First-principles data

1. Lu$_{3}$CoO in R-3c: r²SCAN density of states within about 0.2 eV of the Fermi energy 0.851 states/eV per atom
2. Sr$_{2}$FeIr$_{4}$Ge$_{3}$ in P-4m2, +0.75% uniaxial deformation along [110]: MGGAC density of states within about 0.2 eV of the Fermi energy 0.480 states/eV per atom, spin polarisation in the vicinity of the Fermi level -32.05 %, maximum spin magnetic moment on a single atom 3.253 μ_B
3. Zr$_{2}$CoGe$_{2}$ in C2/m: OFR2 density of states within about 0.2 eV of the Fermi energy 0.635 states/eV per atom
4. Au$_{4}$Ag$_{4}$Ge in I4/mmm: r2SCAN+SOC density of states within about 0.2 eV of the Fermi energy 0.291 states/eV per atom
5. SnAu$_{2}$InBi in P3m1: GGA-PBEsol density of states within about 0.2 eV of the Fermi energy 0.392 states/eV per atom
6. InAlNSb in P3m1: r²SCAN density of states within about 0.2 eV of the Fermi energy 0.190 states/eV per atom
7. Ti3Cr2C2N3 in I4mm: vdW-DF2 density of states within about 0.2 eV of the Fermi energy 0.406 states/eV per atom, spin polarisation in the vicinity of the Fermi level 11.19 %, maximum spin magnetic moment on a single atom 2.561 μ_B
8. CaNiN (calcium nickel nitride) in P4/mmm, +1.6% uniaxial deformation along [001]: r²SCAN density of states within about 0.2 eV of the Fermi energy 0.516 states/eV per atom, average Fermi velocity 4.463 10⁵ m/s, E$_{strain}$ 5.559 meV/atom, longitudinal stress in uniaxial tension (+) or compression (−) 7.409 GPa
9. Ta$_{2}$Nb$_{7}$ in C2/m, under 2 GPa: HSE density of states within about 0.2 eV of the Fermi energy 1.121 states/eV per atom
10. NdZnAl in P-62m: r²SCAN (remark: doubtful) density of states within about 0.2 eV of the Fermi energy 1.072 states/eV per atom
11. GeSeTe, sheet: r²SCAN density of states within about 0.2 eV of the Fermi energy 0.440 states/eV per atom
12. PdCrSe$_{4}$ in P2/m: HSE density of states within about 0.2 eV of the Fermi energy 0.275 states/eV per atom, spin polarisation in the vicinity of the Fermi level 21.54 %, maximum spin magnetic moment on a single atom 3.076 μ_B